DFT results

Calculations on Nb5RhIr4 in P4/mmm with r2SCAN yield an EFG tensor eigenvalue V_zz for Rh of 4.26 ×10²¹ V/m² and an asymmetry parameter η of the Rh EFG tensor of 0.00.
With r2SCAN+rVV10, we obtain for Cm2Se2S in Cmcm an EFG tensor eigenvalue V_zz for Se of -3.14 ×10²¹ V/m², an asymmetry parameter η of the Se EFG tensor of 0.24, an EFG tensor eigenvalue V_zz for S of -2.03 ×10²¹ V/m², an asymmetry parameter η of the S EFG tensor of 0.50, an unsigned quadrupole coupling constant (QCC) of S of 3.41 MHz and a highest nuclear quadrupole resonance frequency of sulfur of 1.78 MHz.
With r2SCAN+rVV10, we obtain for BaB2Br8 in C2/c an EFG tensor eigenvalue V_zz for Ba of 3.86 ×10²¹ V/m², an asymmetry parameter η of the Ba EFG tensor of 0.19, an unsigned quadrupole coupling constant (QCC) of Ba of 22.0 MHz, a highest nuclear quadrupole resonance frequency of barium of 11.1 MHz, an EFG tensor eigenvalue V_zz for B of -0.61 ×10²¹ V/m² and an asymmetry parameter η of the B EFG tensor of 0.66.
Calculations on RuZnSb6 in C2/m with r2SCAN+rVV10 yield an EFG tensor eigenvalue V_zz for Ru of 2.28 ×10²¹ V/m², an asymmetry parameter η of the Ru EFG tensor of 0.39, an unsigned quadrupole coupling constant (QCC) of Ru of 25.3 MHz, a highest nuclear quadrupole resonance frequency of ruthenium of 7.38 MHz, an EFG tensor eigenvalue V_zz for Zn of 0.93 ×10²¹ V/m² and an asymmetry parameter η of the Zn EFG tensor of 0.47.
With r2SCAN+rVV10, we obtain for La2WTe6O18 in P3c1 an EFG tensor eigenvalue V_zz for W of -5.21 ×10²¹ V/m² and an asymmetry parameter η of the W EFG tensor of 0.00.
With r2SCAN, we obtain for HfCuIn2 in P4/mmm an EFG tensor eigenvalue V_zz for Hf of 2.94 ×10²¹ V/m², an asymmetry parameter η of the Hf EFG tensor of 0.00, an unsigned quadrupole coupling constant (QCC) of Hf of 240 MHz, a highest nuclear quadrupole resonance frequency of hafnium of 51.4 MHz, an EFG tensor eigenvalue V_zz for Cu of 2.20 ×10²¹ V/m² and an asymmetry parameter η of the Cu EFG tensor of 0.00.
Calculations on ZrNbSi in Pnma with r2SCAN yield an EFG tensor eigenvalue V_zz for Zr of 1.31 ×10²¹ V/m², an asymmetry parameter η of the Zr EFG tensor of 0.17, an unsigned quadrupole coupling constant (QCC) of Zr of 5.58 MHz, a highest nuclear quadrupole resonance frequency of zirconium of 1.66 MHz, an EFG tensor eigenvalue V_zz for Nb of -1.93 ×10²¹ V/m² and an asymmetry parameter η of the Nb EFG tensor of 0.84.
Calculations on Rh5CuIn6 in P2/m with r2SCAN yield an EFG tensor eigenvalue V_zz for Cu of 2.95 ×10²¹ V/m², an asymmetry parameter η of the Cu EFG tensor of 0.62, an unsigned quadrupole coupling constant (QCC) of Cu of 15.7 MHz and a highest nuclear quadrupole resonance frequency of copper of 8.34 MHz.
Calculations on FeSn2 in C2/m with r2SCAN yield an EFG tensor eigenvalue V_zz for Fe of 4.12 ×10²¹ V/m² and an asymmetry parameter η of the Fe EFG tensor of 0.34.
With r2SCAN+rVV10, we obtain for SnBiAs2 in R3m an EFG tensor eigenvalue V_zz for Bi of 4.02 ×10²¹ V/m², an asymmetry parameter η of the Bi EFG tensor of 0.00, an unsigned quadrupole coupling constant (QCC) of Bi of 41.1 MHz and a highest nuclear quadrupole resonance frequency of bismuth of 6.84 MHz.
With r2SCAN, we obtain for TiNi6Ga in P4/mmm an EFG tensor eigenvalue V_zz for Ti of 0.63 ×10²¹ V/m², an asymmetry parameter η of the Ti EFG tensor of 0.00, an unsigned quadrupole coupling constant (QCC) of Ti of 3.75 MHz, a highest nuclear quadrupole resonance frequency of titanium of 0.804 MHz, an EFG tensor eigenvalue V_zz for Ga of 0.21 ×10²¹ V/m² and an asymmetry parameter η of the Ga EFG tensor of 0.00.
Calculations on Ca2Mg3Ga4 in Cmce with r2SCAN yield an EFG tensor eigenvalue V_zz for Ca of 1.82 ×10²¹ V/m², an asymmetry parameter η of the Ca EFG tensor of 0.83, an unsigned quadrupole coupling constant (QCC) of Ca of 1.79 MHz and a highest nuclear quadrupole resonance frequency of calcium of 0.355 MHz.
Calculations on NiPd5Se8 in F-43m with r2SCAN yield an EFG tensor eigenvalue V_zz for Ni of 0.00 ×10²¹ V/m².
With r2SCAN, we obtain for Ca2Ni3PtSn4 in P-4m2 an EFG tensor eigenvalue V_zz for Ca of 0.46 ×10²¹ V/m², an asymmetry parameter η of the Ca EFG tensor of 0.34, an unsigned quadrupole coupling constant (QCC) of Ca of 0.450 MHz and a highest nuclear quadrupole resonance frequency of calcium of 0.095 MHz.
With r2SCAN+rVV10, we obtain for Cs2IF in P4/nmm an EFG tensor eigenvalue V_zz for I of -1.61 ×10²¹ V/m², an asymmetry parameter η of the I EFG tensor of 0.00, an unsigned quadrupole coupling constant (QCC) of I of 26.8 MHz, a highest nuclear quadrupole resonance frequency of iodine of 8.04 MHz, an EFG tensor eigenvalue V_zz for F of -0.33 ×10²¹ V/m² and an asymmetry parameter η of the F EFG tensor of 0.00.
Calculations on AgAuTe2 in C2/m with r2SCAN+rVV10 yield an EFG tensor eigenvalue V_zz for Ag of 8.76 ×10²¹ V/m², an asymmetry parameter η of the Ag EFG tensor of 0.17, an EFG tensor eigenvalue V_zz for Te of 10.0 ×10²¹ V/m² and an asymmetry parameter η of the Te EFG tensor of 0.07.
Calculations on ScAgAs2 in P4/nmm with r2SCAN yield an EFG tensor eigenvalue V_zz for Sc of 1.67 ×10²¹ V/m², an asymmetry parameter η of the Sc EFG tensor of 0.00, an unsigned quadrupole coupling constant (QCC) of Sc of 8.90 MHz, a highest nuclear quadrupole resonance frequency of scandium of 1.91 MHz, an EFG tensor eigenvalue V_zz for Ag of 1.59 ×10²¹ V/m² and an asymmetry parameter η of the Ag EFG tensor of 0.00.
Calculations on Ba2N in P-3m1 with r2SCAN+rVV10 yield an EFG tensor eigenvalue V_zz for Ba of -8.45 ×10²¹ V/m², an asymmetry parameter η of the Ba EFG tensor of 0.00, an unsigned quadrupole coupling constant (QCC) of Ba of 48.2 MHz, a highest nuclear quadrupole resonance frequency of barium of 24.1 MHz, an EFG tensor eigenvalue V_zz for N of 0.36 ×10²¹ V/m² and an asymmetry parameter η of the N EFG tensor of 0.00.
With r2SCAN+rVV10, we obtain for BiF3 in Imm2 an EFG tensor eigenvalue V_zz for Bi of -19.2 ×10²¹ V/m², an asymmetry parameter η of the Bi EFG tensor of 0.06, an unsigned quadrupole coupling constant (QCC) of Bi of 196 MHz and a highest nuclear quadrupole resonance frequency of bismuth of 32.7 MHz.
Calculations on SrZrSiO5 in C2/c with r2SCAN yield an EFG tensor eigenvalue V_zz for Sr of 12.4 ×10²¹ V/m², an asymmetry parameter η of the Sr EFG tensor of 0.87, an unsigned quadrupole coupling constant (QCC) of Sr of 91.5 MHz, a highest nuclear quadrupole resonance frequency of strontium of 14.3 MHz, an EFG tensor eigenvalue V_zz for Zr of -18.3 ×10²¹ V/m² and an asymmetry parameter η of the Zr EFG tensor of 0.32.
With r2SCAN+rVV10, we obtain for Tl6CdI2Br6 in Fm-3m an EFG tensor eigenvalue V_zz for Tl of 10.3 ×10²¹ V/m², an asymmetry parameter η of the Tl EFG tensor of 0.94, an EFG tensor eigenvalue V_zz for Cd of 0.00 ×10²¹ V/m², an EFG tensor eigenvalue V_zz for I of 0.00 ×10²¹ V/m², an EFG tensor eigenvalue V_zz for Br of 8.43 ×10²¹ V/m² and an asymmetry parameter η of the Br EFG tensor of 0.00.
With r2SCAN, we obtain for Sr2Pt4AgSi3 in P-4m2 an EFG tensor eigenvalue V_zz for Sr of 2.59 ×10²¹ V/m², an asymmetry parameter η of the Sr EFG tensor of 0.51, an unsigned quadrupole coupling constant (QCC) of Sr of 19.1 MHz, a highest nuclear quadrupole resonance frequency of strontium of 3.11 MHz, an EFG tensor eigenvalue V_zz for Ag of 4.22 ×10²¹ V/m² and an asymmetry parameter η of the Ag EFG tensor of 0.00.
With r2SCAN, we obtain for Pt2Zn in Pnma an EFG tensor eigenvalue V_zz for Zn of -2.25 ×10²¹ V/m², an asymmetry parameter η of the Zn EFG tensor of 0.70, an unsigned quadrupole coupling constant (QCC) of Zn of 6.63 MHz and a highest nuclear quadrupole resonance frequency of zinc of 1.84 MHz.
With r2SCAN, we obtain for TaNi4Au in F-43m an EFG tensor eigenvalue V_zz for Ta of 0.00 ×10²¹ V/m², an EFG tensor eigenvalue V_zz for Ni of -3.53 ×10²¹ V/m², an asymmetry parameter η of the Ni EFG tensor of 0.00, an unsigned quadrupole coupling constant (QCC) of Ni of 13.8 MHz, a highest nuclear quadrupole resonance frequency of nickel of 6.92 MHz and an EFG tensor eigenvalue V_zz for Au of 0.00 ×10²¹ V/m².
With r2SCAN, we obtain for WCr8 in I4/mmm an EFG tensor eigenvalue V_zz for W of -10.9 ×10²¹ V/m² and an asymmetry parameter η of the W EFG tensor of 0.00.
With r2SCAN, we obtain for Ti3AgN in Pm-3m an EFG tensor eigenvalue V_zz for Ti of -7.72 ×10²¹ V/m², an asymmetry parameter η of the Ti EFG tensor of 0.01, an unsigned quadrupole coupling constant (QCC) of Ti of 46.1 MHz, a highest nuclear quadrupole resonance frequency of titanium of 9.88 MHz, an EFG tensor eigenvalue V_zz for Ag of -0.35 ×10²¹ V/m² and an asymmetry parameter η of the Ag EFG tensor of 0.00.
With r2SCAN, we obtain for Sc6Ir5Ga in Immm an EFG tensor eigenvalue V_zz for Ga of -1.18 ×10²¹ V/m², an asymmetry parameter η of the Ga EFG tensor of 0.05, an unsigned quadrupole coupling constant (QCC) of Ga of 4.87 MHz and a highest nuclear quadrupole resonance frequency of gallium of 2.44 MHz.
Calculations on Ca3In3SnBi2 in P-62m with r2SCAN+rVV10 yield an EFG tensor eigenvalue V_zz for Ca of 0.64 ×10²¹ V/m², an asymmetry parameter η of the Ca EFG tensor of 0.76, an unsigned quadrupole coupling constant (QCC) of Ca of 0.628 MHz, a highest nuclear quadrupole resonance frequency of calcium of 0.126 MHz, an EFG tensor eigenvalue V_zz for In of 2.79 ×10²¹ V/m² and an asymmetry parameter η of the In EFG tensor of 0.26.
With r2SCAN+rVV10, we obtain for Cs6Au3BrCl2 in C2/m an EFG tensor eigenvalue V_zz for Br of 0.50 ×10²¹ V/m², an asymmetry parameter η of the Br EFG tensor of 0.05, an unsigned quadrupole coupling constant (QCC) of Br of 3.75 MHz, a highest nuclear quadrupole resonance frequency of bromine of 1.87 MHz, an EFG tensor eigenvalue V_zz for Cl of 0.118 ×10²¹ V/m² and an asymmetry parameter η of the Cl EFG tensor of 0.37.
With r2SCAN, we obtain for Mg2CuZn2 in Pmmn an EFG tensor eigenvalue V_zz for Cu of 1.88 ×10²¹ V/m², an asymmetry parameter η of the Cu EFG tensor of 0.61, an unsigned quadrupole coupling constant (QCC) of Cu of 9.98 MHz and a highest nuclear quadrupole resonance frequency of copper of 5.29 MHz.
With r2SCAN, we obtain for SrCa3Si4 in Pmm2 an EFG tensor eigenvalue V_zz for Sr of -1.32 ×10²¹ V/m², an asymmetry parameter η of the Sr EFG tensor of 0.47, an unsigned quadrupole coupling constant (QCC) of Sr of 9.77 MHz and a highest nuclear quadrupole resonance frequency of strontium of 1.60 MHz.
With r2SCAN, we obtain for Sc3Fe8Al in R3m an EFG tensor eigenvalue V_zz for Al of 0.17 ×10²¹ V/m², an asymmetry parameter η of the Al EFG tensor of 0.00, an unsigned quadrupole coupling constant (QCC) of Al of 0.611 MHz and a highest nuclear quadrupole resonance frequency of aluminum of 0.183 MHz.